| formula | case | functional | remark | result |
|---|---|---|---|---|
| gaseous ScCl3(CO) | name: carbonyltrichloroscandium | ωB97M-V//ωB97X-D3(BJ) | - | change in cation energy upon geometry optimization from the neutral structure -0.76 eV; ΔE<sub>relax</sub> (anion, neutral geometry → anion geometry) -0.76 eV |
| gaseous RuMe3 | name: trimethylruthenium | ωB97M-V//ωB97X-D3(BJ) | - | change in cation energy upon geometry optimization from the neutral structure -0.12 eV; ΔE<sub>relax</sub> (anion, neutral geometry → anion geometry) -0.04 eV |
| gaseous MoMeCl | name: chloro(methyl)molybdenum | ωB97M-V//ωB97X-D3(BJ) | - | change in cation energy upon geometry optimization from the neutral structure -0.13 eV; ΔE<sub>relax</sub> (anion, neutral geometry → anion geometry) -0.60 eV |
| gaseous CH2=C=CH2 | name: allene | ωB97M-V//ωB97X-D3(BJ) | - | change in cation energy upon geometry optimization from the neutral structure -0.57 eV |
| gaseous AlCl(NH3) | name: amminechloroaluminium | ωB97M-V//ωB97X-D3(BJ) | - | change in cation energy upon geometry optimization from the neutral structure -0.46 eV |
| gaseous TiCp(OH) | name: (cyclopentadienyl)(hydroxo)titanium | ωB97M-V//ωB97X-D3(BJ) | - | change in cation energy upon geometry optimization from the neutral structure -0.12 eV |
| gaseous GeH(OH)3 | name: trihydroxygermane | ωB97M-V//ωB97X-D3(BJ) | - | change in cation energy upon geometry optimization from the neutral structure -0.86 eV |
| gaseous CH2FCH2F | name: 1,2-difluoroethane | ωB97M-V//ωB97X-D3(BJ) | - | change in cation energy upon geometry optimization from the neutral structure -1.01 eV |
| gaseous IBr | name: iodine monobromide | ωB97M-V//ωB97X-D3(BJ) | - | change in cation energy upon geometry optimization from the neutral structure -0.05 eV; ΔE<sub>relax</sub> (anion, neutral geometry → anion geometry) -1.10 eV |
| gaseous Hf(NMe2)2(OMe) | name: bis(dimethylamido)(methoxo)hafnium | ωB97M-V//ωB97X-D3(BJ) | - | change in cation energy upon geometry optimization from the neutral structure -0.27 eV; ΔE<sub>relax</sub> (anion, neutral geometry → anion geometry) -0.05 eV |
| gaseous ZnBrI | name: bromoiodozinc | ωB97M-V//ωB97X-D3(BJ) | - | change in cation energy upon geometry optimization from the neutral structure -0.11 eV; ΔE<sub>relax</sub> (anion, neutral geometry → anion geometry) -0.92 eV |
| gaseous Si(iBu)Cl3 | name: trichloro(isobutyl)silane | ωB97M-V//ωB97X-D3(BJ) | - | change in cation energy upon geometry optimization from the neutral structure -0.82 eV |
| gaseous CuCp(thf) | name: (cyclopentadienyl)(tetrahydrofuran)copper | ωB97M-V//ωB97X-D3(BJ) | - | change in cation energy upon geometry optimization from the neutral structure -0.44 eV |
| gaseous Nb(O)Me | name: methyloxoniobium | ωB97M-V//ωB97X-D3(BJ) | - | change in cation energy upon geometry optimization from the neutral structure -0.09 eV |
| gaseous InCl2(NSi2H6) | name: dichloro(disilylamido)indium | ωB97M-V//ωB97X-D3(BJ) | the ion is at best metastable | change in cation energy upon geometry optimization from the neutral structure -0.67 eV |
| gaseous SnCl3(dmae) | name: trichloro(2-dimethylaminoethoxo)tin | ωB97M-V//ωB97X-D3(BJ) | - | energy of the optimised, rearranged cation relative to the vertically ionised molecule -1.86 eV; ΔE<sub>relax</sub> (anion, neutral geometry → anion geometry) -1.37 eV |
| gaseous Ni(C2H4)(CO)3 | name: tricarbonyl(ethylene)nickel | ωB97M-V//ωB97X-D3(BJ) | - | change in cation energy upon geometry optimization from the neutral structure -0.52 eV |
| gaseous GaH3(NCMe) | name: (acetonitrile)trihydridogallium | ωB97M-V//ωB97X-D3(BJ) | - | change in cation energy upon geometry optimization from the neutral structure -1.02 eV |
| gaseous SiFBr | name: bromofluorosilylene | ωB97M-V//ωB97X-D3(BJ) | - | change in cation energy upon geometry optimization from the neutral structure -0.35 eV; ΔE<sub>relax</sub> (anion, neutral geometry → anion geometry) -0.23 eV |
| gaseous CF2I | name: difluoroiodomethyl radical | ωB97M-V//ωB97X-D3(BJ) | - | change in cation energy upon geometry optimization from the neutral structure -1.18 eV; ΔE<sub>relax</sub> (anion, neutral geometry → anion geometry) -1.54 eV |
| gaseous ZrCl3(OtBu) | name: (tert-butoxo)trichlorozirconium | ωB97M-V//ωB97X-D3(BJ) | - | change in cation energy upon geometry optimization from the neutral structure -0.87 eV; ΔE<sub>relax</sub> (anion, neutral geometry → anion geometry) -0.76 eV |
| gaseous Cu(OMe)2 | name: dimethoxocopper | ωB97M-V//ωB97X-D3(BJ) | a ground state's spin is unsure; spin-contaminated | change in cation energy upon geometry optimization from the neutral structure -0.16 eV |
| gaseous In(SiMe3)Cl2 | name: dichloro(trimethylsilyl)indium | ωB97M-V//ωB97X-D3(BJ) | - | change in cation energy upon geometry optimization from the neutral structure -0.78 eV; ΔE<sub>relax</sub> (anion, neutral geometry → anion geometry) -1.06 eV |
| gaseous TaBr4 | name: tantalum tetrabromide | ωB97M-V//ωB97X-D3(BJ) | - | change in cation energy upon geometry optimization from the neutral structure -0.32 eV; ΔE<sub>relax</sub> (anion, neutral geometry → anion geometry) -0.28 eV |